Simulation summary

Calculations on an ordered monolayer of the thiol C11H22S (R-SH → RS* + ½ H2, R = undec-10-enyl) on bare Rh(111) with rev-vdW-DF2 (remark: this kind of calculation missed its lab check) yield a packing density with the lowest energy per molecule among 4.02, 4.6 and 5.36 of 4.02 molecules/nm².
With HSE, we obtain for a substitutional W impurity at the Al site (W$_{\mathrm{Al}}$) in wurtzite aluminum nitride (P6$_3$mc) (net spin 4 μB at charge -1 and 5 μB at charge -2) (remark: the carrier changes its orbital on the way; such barriers missed their lab check, and real ones can be far lower) a classical electron-capture energy barrier from the crossing of the configuration-coordinate curves, initial charge -1 of 0.09 eV and an electron capture barrier from Marcus theory (initial charge state -1) of 0.08 eV.
Calculations on interstitial O near the interface of SiO2 on Si(001) (model 3) (0.1 Å into the Si from interface 1, bonded to 2 Si at charge 0, bonded to 2 Si at charge -2) with HSE (remark: one site in one model; its rebonding leaves an atom further out short of a bond; this method missed its lab check) yield a U_eff (q = -1) of -2.76 eV.
With harmonic transition-state theory on rev-vdW-DF2, we obtain for the dissociation of adsorbed HCOOH into adsorbed COOH and H on (CH$_3$)$_3$CN-precovered Mo(110) (2.9 (CH$_3$)$_3$CN per nm²) (1.75 nm² cell) (remark: this method missed its lab check on clean surfaces' barriers) a log₁₀ of the forward rate constant k$_f$ (s⁻¹) at 200 °C of 12.4, a log₁₀ of the forward rate constant k$_f$ (s⁻¹) at 300 °C of 12.5, a log₁₀ of the forward rate constant k$_f$ (s⁻¹) at 400 °C of 12.6 and a log10 k$_b$ (s⁻¹ per site, unit coverages) at 300 °C of 4.8.